Within r2SCAN, the 24 In atoms in amorphous InGaZnO4 of low density (5.24 g/cm³) (defect-free, quenched sample 8) (remark: not checked against measurements; a learned potential made the glass) is found to have a standard deviation of the initial-state In 1s core-level shift across atoms of 0.26 eV, a min. In 1s ΔEB (initial state, vs. mean) of -0.44 eV and a maximum ΔEB(In 1s) (initial-state, relative to the atoms' mean) of 0.56 eV. A Ga atom (with a share of the trapped electrons; neighbours O at 1.87, 1.90 and 1.94 Å; nearest metal Ga at 2.38 Å; 2.24 Å from the defect) at interstitial H (charge -1; as a hydroxyl; nearest metals Ga at 2.2 Å, Ga at 2.4 Å, Zn at 2.4 Å, Zn at 2.6 Å and Zn at 2.7 Å) in amorphous Ga-Zn oxide (Ga:Zn = 1:1) was studied in LAK ΔSCF on r²SCAN geometries (remark: not checked against measurements; a learned potential made the glass; metals trap two of the electrons, and in HSE06 such forms are almost never as stable as charge +1; includes a lasting rearrangement of the glass; without the cell's charged background, about 0.2 eV higher per unit of positive charge), where its Ga 2p core-level shift (CLS) from the mean Ga binding energy in the pristine film equals -0.19 eV. Within PBEsol ΔSCF on r²SCAN+rVV10 geometries, an F atom (bonded to C) of intact adsorbed CF on CoSi2(111) without adsorbates, its outer trilayer consisting of one Co plane between two Si planes (coverage 0.91 per nm²) (remark: not checked against measurements; at best metastable, as a reacted form is lower; a bond of the surface opens) is found to have a BE(F 1s) + Φ(adsorbate-free surface) − BE(F 1s, F bonded to H in HF gas) of -4.14 eV. Within r²SCAN+rVV10, the reaction Si2H6(g) → Si2H5* + H* (dissociative adsorption) at the two atoms of one dimer (bare Ge and bare Ge) on otherwise chlorine-covered germanium (001)-(2×1) surface (2.56 nm² cell) is found to have a bond distance of the new Si-Ge bond in the product state of 2.40 Å and a bond distance of the new H-Ge bond in the product state of 1.53 Å.